Calculated properties

crystal & space group & case & method & remark & result \\
\hline
amorphous InGaZnO4 with 6.9 OH per nm² & - & surface O atom (bonded to 2 Zn, and to Al of the adsorbate; 0.1 Å below the adsorbate-free surface's top heavy atom) beside the adsorbed product of the step O-AlMeCl* + H2O → O-AlCl(OH)* + CH4 (earlier: AlMe2Cl monomer binds at O-H and loses Me as CH4), coverage 0.86 per nm² & r2SCAN ΔSCF on r2SCAN+rVV10 geometries & its lab check passed, but had no case like this; one small patch, and a learned potential made the glass; the surface is metastable, as it has a lower form; the product may have lower forms & binding energy Eb of the oxygen 1s level with respect to the vacuum level of the surface without adsorbates (calibrated to one measured line) 535.05 eV; binding energy offset of the oxygen 1s photoemission peak from the substrate's own peak 0.50 eV; initial-state component of the O 1s binding energy shift with respect to the substrate line -0.29 eV; final-state contribution to the O 1s core-level shift relative to the substrate peak 0.79 eV \\
F_O defect in a-In-Ga-Zn-O with a cation ratio of In:Ga:Zn = 5:1:3 & - & at an O site originally bonded to In at 2.07 Å, Zn at 2.15 Å, In at 2.23 Å, In at 2.34 Å, Fermi level at the conduction band minimum, against ½F2 and ½O2 & DD-PBE0 & a learned potential made the glass; not checked against measurements; one site in one model; may include the glass's own relaxation & formation energy in charge state +1 -1.47 eV \\
a-In–Ga–Zn–O with cation ratio In:Ga:Zn = 3:2:1 & - & In atom (bonded to 5 O; 2.75 Å from the defect) at interstitial H (charge -1; as a hydroxyl; nearest metals Ga at 2.4 Å, Zn at 2.6 Å, In at 2.7 Å, Ga at 2.8 Å and In at 2.9 Å) & r²SCAN & such values missed their lab check, which had only other elements; a learned potential made the glass; it may ionize in a larger cell; metals trap two of the electrons, and in HSE06 such forms are almost never as stable as charge +1 & C_Q(¹¹⁵In) -147 MHz; electric field gradient asymmetry parameter 0.86 \\
a-HfO2 surface, F surface density 6.7 nm⁻² & - & reaction Hf* + 4 F* + 3 SiH4(g) → Hf vacancy + HfH3F(g) + 3 SiH3F(g) at a top Hf atom (originally bonded to 5 F and 1 O), 1.19 nm² cell & HSE06-D3(BJ)//r2SCAN+rVV10 & r2SCAN+rVV10 missed its lab check on which materials etch; one patch of a glass that a learned potential made; the surface is metastable, as it has a lower form & energy of the overall reaction per atom removed 7.37 eV \\
NaHg2 & P6/mmm, no. 191 & r2SCAN structure & r2SCAN + SOC + Boltzmann transport with a constant mean free path & not checked against measurements; the lattice has imaginary phonons at 295 K in one or more functionals & [ρ(B) − ρ(0)]/ρ(0) (orbital, B ⊥ J, mean of three axes, Bλ = 100 T nm) 1.1 %; [ρ(B) − ρ(0)]/ρ(0) (orbital, B ⊥ J, mean of three axes, Bλ = 1000 T nm) 29 %; orbital Δρ∥/ρ0 averaged over three axes at Bℓ = 100 T·nm 0.35 %; orbital Δρ∥/ρ0 averaged over three axes at Bℓ = 1000 T·nm 8.5 % \\
cluster of 5 Sn atoms on Mo(110) & - & lowest form found, unreacted with the surface & GGA-PBEsol & the same calculation in r2SCAN+rVV10 missed its lab check & −E_form per atom of the adsorbed cluster, relative to isolated adatoms (positive = stable) 0.12 eV; ΔE for detaching one adatom to infinite separation on the surface 0.03 eV; binding energy relative to separate adsorbed clusters of 3 and 2 atoms (positive if bound) -0.02 eV \\
intermediate in the gas-phase ligand metathesis Al(CH3)2Cl + AlH3 → AlH(CH3)2 + AlH2Cl & - & singlet, with both the old and the new bonds & PBE0-D3(BJ)//ωB97X-D3(BJ) & not checked against measurements & relative enthalpy at 298 K (vs. separated reactants) -139.0 kJ mol⁻¹ \\
a-In–Ga–Zn–O with cation ratio In:Ga:Zn = 1:2:1 & - & In atom (neighbours O at 2.05, 2.10, 2.13, 2.16, 2.28 and 2.51 Å; nearest metal Ga at 2.81 Å; 4.12 Å from the defect) at interstitial H (charge 0; as unbonded H; nearest metals Zn at 2.3 Å, Ga at 2.5 Å, Zn at 2.7 Å, Ga at 2.7 Å and In at 2.7 Å) & r²SCAN & a learned potential made the glass; this form is never the stable one in HSE06 & local s spin magnetization inside the PAW sphere 0.005 electrons; p component of the local spin magnetization in the PAW sphere 0.007 electrons; d spin density integrated over the atom's PAW sphere 0.002 electrons \\
tungsten carbide & P-6m2, no. 187 & interstitial Mg atom (Mg_i) & optB86b-vdW on r2SCAN geometries & not checked against measurements & heat of solution of Mg from bulk magnesium 8.75 eV \\
zincite (zinc oxide) & - & interstitial Mn atom (Mn_i) & HSE & a lower state may be missing; less sure for a partly filled d or f shell; the host's gap may be too narrow; this method missed its lab check & E(+2/+3) - E_VBM 0.38 eV; E_CBM - E(+2/+3) 2.17 eV \\
the gas-phase dissociative electron attachment e⁻ + TaCl4(OSiMe3) → TaCl4 + OSiMe3⁻ & - & - & ωB97M-V//ωB97X-D3(BJ) & not checked against measurements & thermodynamic threshold (T = 0 K) 1.95 eV \\
a-In–Ga–Zn–O with cation ratio In:Ga:Zn = 1:3:2 & - & O atom (bonded to 1 In, 1 Ga and 1 Zn; 3.25 Å from the defect) at interstitial H (charge +1; as a hydroxyl; nearest metals Ga at 2.3 Å, Zn at 2.4 Å, Zn at 2.7 Å, Zn at 2.7 Å and Ga at 3.2 Å) & LAK on r2SCAN geometries & such values missed their lab check; a learned potential made the glass & ¹⁷O NMR quadrupolar coupling parameter C_Q 4.96 MHz \\
face-centered cubic rhodium & - & migration of the Si_Rh–Vac_Rh pair, path: the lowest for long-range travel & RPBE & - & diffusion barrier 1.03 eV \\
amorphous solid TiSi2 & - & melt-quenched & GGA-PBEsol & a learned potential made the glass & ρ 3.93 g cm⁻³; volume change from the Fddd crystal with as many atoms (uncertain by 0.5 points or more) 6.3 % \\
Si–N bond cleavage by aqueous OH⁻ in the silicon nitride cluster model Si(NHSiH3)2(NH2)-NH2 & - & 3 further explicit waters, etchant at 1 mol/L, associative path & B3LYP-D4/C-PCM & this method missed its lab check; ωB97M-V's Si-N barriers are far below those from measured etch rates & Gibbs free energy rise ΔG (25 °C, between the two barrier-defining points of ωB97M-V) 69.1 kJ mol⁻¹ \\
β-Si3N4(0001) with 6.0 NH2 and 6.0 NH per nm² & - & reaction N-MoF5* + NH3 → N-MoF4(NH2)* + HF (co-reactant's ligand exchange; following N-H* + MoF6 → N-MoF5* + HF; the grafted Mo is bonded to one N of the surface; one surface proton has also moved), 1.50 nm² cell & r2SCAN+rVV10 & this method missed its lab check on barriers; the saddle may be that of another motion & activation energy from the adsorbed state 0.70 eV; TS energy vs. separated reactants 0.16 eV; Ea,rev (from adsorbed products) 0.15 eV; max(Ej − Ei) over all states i and later states j of the reaction path, including the desorbed state 1.18 eV \\
3C-silicon carbide & F-43m, no. 216 & Nb incorporated on the C sublattice (Nb_C), charge +3, Nb relaxed off the site, like an interstitial beside a vacancy, no free-carrier scattering & PBEsol (partly with r2SCAN force constants) + T-matrix and Boltzmann transport & the same calculation in r2SCAN missed its lab check on dopants that give free carriers; the defect's scattering is probably a little low; may not be converged in the phonon mesh; rough, as it's largely extrapolated to long waves & kL (300 K, defect conc. 1e21 cm⁻³) 47.7 W/m·K \\
the gas-phase addition MoOCl4 + NH3 → Mo(NH2)(OH)Cl4 & - & - & transition-state theory with Eckart tunneling on ωB97M-V//ωB97X-D3(BJ) & not checked against measurements; may be far slower at low pressure & common logarithm of the high-pressure limiting rate coefficient in cm³ molecule⁻¹ s⁻¹ at 100 °C -35.3; common logarithm of the high-pressure limiting rate coefficient in cm³ molecule⁻¹ s⁻¹ at 200 °C -30.7; common logarithm of the high-pressure limiting rate coefficient in cm³ molecule⁻¹ s⁻¹ at 300 °C -27.7; common logarithm of the high-pressure limiting rate coefficient in cm³ molecule⁻¹ s⁻¹ at 400 °C -25.5 \\
gas-phase dissociation GeH2(thf) → GeH2 + THF & - & thf: tetrahydrofuran & PBE0-D3(BJ)//ωB97X-D3(BJ) & not checked against measurements & 0 K bond dissociation energy 0.77 eV \\
GeSi3 & P-4m2, no. 115 & Au incorporated on the Ge sublattice (Au_Ge), an ordered alloy & r²SCAN & this charge state isn't settled & nearest-neighbour Au–Si distance, charge state +1 2.42 Å; Au off-site displacement, q = +1 0.04 Å \\
interstitial H in amorphous In-Ga-Zn-O with an In:Ga:Zn atomic ratio of 5:1:6 & - & charge +1, as a hydroxyl whose O is bonded to Zn at 2.02 Å, In at 2.13 Å, In at 2.52 Å, with the next O 1.59 Å from H & r²SCAN & a learned potential made the glass; this method's wavenumbers just missed their lab check & harmonic O–H bond-stretching wavenumber 2754 cm⁻¹; length of the O–H bond 1.014 Å; QB(H) 0.62 e \\
pseudomorphic In0.5Ga0.5P on GaAs(001) & - & interface 2 & HSE & the alloy is an ordered stand-in; this method missed its lab check & valence band offset (VBM of GaAs less that of In0.5Ga0.5P) 0.36 eV \\
gas-phase reaction La(iBu)Cl2 → LaCl2 + iBu & - & - & CCSD(T)//PBE0-D3(BJ) & not checked against measurements & bond dissociation enthalpy at 298 K 278.4 kJ mol⁻¹ \\
gaseous RuH(OB(OSiH3)2)(chd)(CO)2 & - & chd: 1,3-cyclohexadiene & ωB97X-D3(BJ) & a species has a lower, rearranged form & permanent electric dipole moment (μ) 5.64 D \\
ScAl7N8 & Cm, no. 8 & B incorporated on the N sublattice (B_N), an ordered alloy, on the 2a site with 4 Al neighbours at a mean 1.94 Å & HSE & - & zero-phonon line for electron capture in charge state 0 2.70 eV; relaxation energy for electron capture in charge state 0 0.85 eV; mean phonon energy ħω for electron capture at q = 0 72 meV; Huang–Rhys factor S (lower bound, electron capture, q = 0) 11.8; classical NMP barrier (e⁻ capture, initial charge state 0) 1.02 eV; PL peak position for radiative electron capture by the 0 charge state 1.86 eV \\
single Ti atom on suspended single-layer 1T-TiS2 with one V_S in the top face & - & - & rev-vdW-DF2 on r2SCAN+rVV10 geometries & not checked against measurements; a trap on the path costs more to leave; assumes that the spin changes freely & top-to-bottom penetration barrier (Eb) from the as-landed adsorbed state 1.08 eV; energy barrier for penetration through the sheet from below, measured from the landing site 1.41 eV \\
fluorinated α-Al2O3(0001), with 15.3 F per nm² & - & ligand transfer F* + AlCl(CH3)2 → Cl* + AlF(CH3)2, which hands Cl to a top Al atom (originally bonded to 3 O and 3 F; already with 1 Cl in place of as many F), 1.37 nm² cell & HSE06-D3(BJ)//r2SCAN+rVV10 & r2SCAN+rVV10 missed its lab check on barriers; a lower path may exist; a surface atom is also pulled from its site & activation energy from the adsorbed state 1.46 eV; ETS relative to the separated reactants 0.95 eV; activation energy of the reverse reaction, measured from an intermediate 0.58 eV \\
Si(100)-(2×1), with one Cl on each dimer atom & - & full inhibitor layer of aniline (bound by aniline + Cl* → C6H6N* + HCl), 1.18 nm² cell, 3.4 molecules per nm² & r2SCAN+rVV10 & this layer may not form & average N-Si distance in the surface bonds 1.73 Å; mean Bader (QTAIM) charge of a molecule's largest adsorbed fragment -0.77 e; change in the surface-normal dipole moment per cell compared with the uninhibited surface, positive if its positive end is on the vacuum side 0.55 e Å \\
the gas-phase dissociation InCl3(PH3)⁺ (in loosely held pieces) → InCl2(PH3)⁺ + Cl & - & - & ωB97M-V//ωB97X-D3(BJ) & not checked against measurements; DFT may falsely share the charge between the ion's pieces & reaction energy for dissociation at 0 K 1.25 eV \\
amorphous InZnO_x (In/Zn = 5/1) & - & O atom (of a hydroxyl; neighbours In at 2.26 Å (which has 6 O), In at 2.32 Å (5 O), In at 2.41 Å (6 O); H at 0.990 Å; 0.99 Å from the defect) at interstitial H (charge +1; as a hydroxyl; nearest metals In at 2.6 Å, In at 2.7 Å, In at 2.9 Å, In at 3.0 Å and In at 3.2 Å) & LAK on r2SCAN geometries & such values missed their lab check; a learned potential made the glass; the sign means little, as η is near 1 & ¹⁷O NMR quadrupolar coupling parameter C_Q -4.91 MHz; electric field gradient asymmetry parameter 0.82 \\
gas-phase dissociation Hdmap⁺ → CH3CH(CH2)OH⁺ (rearranged) + NMe2 & - & parent molecule: 1-dimethylamino-2-propanol & ωB97M-V//ωB97X-D3(BJ) & not checked against measurements & reaction energy for dissociation at 0 K 1.56 eV \\
an isolated pair of neutral Ge and Au atoms & - & lowest electronic state found, relative to the separate atoms & scalar-relativistic Hartree-Fock & not checked against measurements & interaction energy at a separation of 0.8 Å 529.9 eV; interaction energy at a separation of 0.9 Å 328.7 eV; interaction energy at a separation of 1 Å 207.9 eV; interaction energy at a separation of 1.1 Å 130.5 eV; interaction energy at a separation of 1.2 Å 81.94 eV; interaction energy at a separation of 1.3 Å 51.59 eV \\